We ran r²SCAN+rVV10 on LaSiI (P-3m1) and found that its net spin moment is 0.00 μB/atom. We ran r²SCAN+rVV10 on BiInGeO6 (P312) and found that its net spin moment is 0.00 μB/atom. When ordered Cu3Ga0.5Al0.5 (Pmm2) is calculated with r2SCAN meta-GGA, the net spin moment is 0.00 μB/atom. When LaFeCoSi2 (I-4m2) is calculated with r2SCAN meta-GGA, the net spin moment is 0.00 μB/atom. We ran r²SCAN+rVV10 on PbFCl-type CaBrF (P4/nmm) and found that its net spin moment is 0.00 μB/atom. We ran r2SCAN meta-GGA on CsIrGe (P63/mmc) and found that its net spin moment is 0.00 μB/atom. We ran r²SCAN+rVV10 on γ-VH2 (Fm-3m) and found that its net spin moment is 0.00 μB/atom. When HfTaSe4 (C2/m) is calculated with r²SCAN+rVV10, the net spin moment is 0.00 μB/atom. We ran r²SCAN+rVV10 on CrTh2N3 (Immm) and found that its net spin moment is 0.00 μB/atom. We ran r2SCAN meta-GGA on Th16As2O29 (Fmm2) and found that its net spin moment is 0.00 μB/atom. We ran r²SCAN+rVV10 on TaTe2Cl2 (P-1) and found that its net spin moment is 0.00 μB/atom. When Li2CdSe2 (P-4m2) is calculated with r²SCAN+rVV10, the net spin moment is 0.00 μB/atom. When TmB2C2 (P4/mbm) is calculated with r2SCAN meta-GGA (remark: 4f moments left out), the net spin moment is 0.00 μB/atom. We ran GGA-PBE on La3Sn (Pm-3m) and found that its net spin moment is 0.00 μB/atom. We ran r2SCAN meta-GGA on Li2Ni2O3 (R-3m) and found that its net spin moment is 0.00 μB/atom. When AcIr2B2 (I4/mmm) is calculated with GGA-PBE, the net spin moment is 0.00 μB/atom.